Computed values

amorphous In-Ga-Zn-O (In:Ga:Zn = 1:1:4), random O atom, defects: none by r²SCAN with a full core hole (remark: such values missed their lab check; a learned potential made the glass) -> photon energy at which the O K-edge cross-section first reaches 0.25 Mb, averaged over the 3 sites bonded to 2 In and 2 Zn (1 eV broadening, calibrated to the measured ZnO peak) 531.67 eV, O K-edge onset for O bonded to 1 In + 2 Ga + 1 Zn (σ = 0.25 Mb, 1 eV broadening, calibrated to expt. ZnO peak, avg. of 3 sites) 532.46 eV, O K-edge onset for O bonded to 1 In + 1 Ga + 1 Zn (σ = 0.25 Mb, 1 eV broadening, calibrated to expt. ZnO peak, avg. of 6 sites) 531.92 eV, O K-edge onset for O bonded to 1 In + 1 Ga + 2 Zn (σ = 0.25 Mb, 1 eV broadening, calibrated to expt. ZnO peak, avg. of 4 sites) 532.13 eV
gas-to-solid reaction forming one MoSi2(s) from MoF5(g) and 39/4 SiH2Cl2(g), with 5/4 SiF4(g), 13/2 SiHCl3(g) and 13/2 H2(g) as by-products by CCSD(T) with measured sublimation enthalpies and rev-vdW-DF2's formation energy of the solid -> reaction enthalpy ΔH at T = 298 K -10.19 eV
a-InZnO (In:Zn = 2:1), O atom (bonded to 3 In and 1 Zn at 1.90 to 2.25 Å), melt-quench model no. 6, without defects by r2SCAN (remark: such values missed their lab check; a learned potential made the glass) -> ¹⁷O NMR quadrupolar coupling parameter C_Q 1.68 MHz, EFG tensor asymmetry 0.68
amorphous In-Ga-Zn-O (In:Ga:Zn = 1:2:1), Ga atom (bonded to 5 O; 3.95 Å from the defect) at interstitial H (charge -1; as H on metal; nearest metals Zn at 1.6 Å, Ga at 1.8 Å, Ga at 2.6 Å, Ga at 3.2 Å and In at 3.2 Å) by HSE06 on r²SCAN geometries (remark: such values missed their lab check; a learned potential made the glass; usually not the lowest form at this charge; includes a lasting rearrangement of the glass) -> gallium-71 quadrupolar coupling C_Q -18.6 MHz
gaseous NbHEt4, name: tetraethylhydridoniobium by r²SCAN-D4//ωB97X-D3(BJ) (remark: not checked against measurements) -> vertical IE 7.96 eV, AIE (cation rearranges) 5.76 eV, electron affinity at the fixed neutral geometry 0.11 eV, EA_adiab 0.78 eV, anion VDE 1.11 eV
bare Pd(100) following chlorine adsorption, 0.8 × 10¹⁴ cm⁻² Cl added, reaction HCl(g) → Cl(surface) + 1/2 H2(g), cell area 1.21 nm² by rev-vdW-DF2//r²SCAN+rVV10 (remark: r2SCAN+rVV10 missed its lab check; its electronic state is in doubt; r2SCAN+rVV10's magnetism here may be an artefact) -> mean energy of reaction for building up this coverage from zero -1.23 eV
thermal atomic layer deposition of rhodium from Rh(cod)Cp and O2 on the Rh(211) surface, doses: 10 Pa for 2 s then 100 Pa for 10 s, with 5 s purges, cod: 1,5-cyclooctadiene by a mean-field microkinetic model on optB88-vdW//rev-vdW-DF2 (worse than guessing on published processes) (remark: this model missed its lab check; depends on steps whose barriers are unknown; every site acts as a step edge in the model; the precursor already loosens a ligand as it lands; the model has no sink for the precursor's carbon, so any that stays limits growth; crowding rests on a rough rule; saturation is unsure, as dense layers rebuild the surface; near this end, the cycles swing, perhaps falsely, and their mean is taken) -> lowest deposition temperature within the ALD window, scanned from 50 to 400 °C 200 °C
bixbyite In2O3 in Ia-3, substitutional Zn on the In site, C2-symmetric In site, neutral, 1 unpaired electron, 1×10²⁰ defects cm⁻³ by PBEsol (partly with r²SCAN force constants) + T-matrix and Boltzmann transport (remark: the same calculation in r2SCAN missed its lab check; leaves out scattering by the defect's spin or reorientation; the change in the bonds probably reaches beyond the atoms calculated; sensitive to a small gap between the defect's levels) -> average phonon-defect scattering rate at 0.5 THz 0.038 ns⁻¹, average phonon-defect scattering rate at 1 THz 0.53 ns⁻¹, average phonon-defect scattering rate at 1.5 THz 2.4 ns⁻¹, average phonon-defect scattering rate at 2 THz 7.3 ns⁻¹, average phonon-defect scattering rate at 3 THz 33 ns⁻¹, average phonon-defect scattering rate at 4 THz 37 ns⁻¹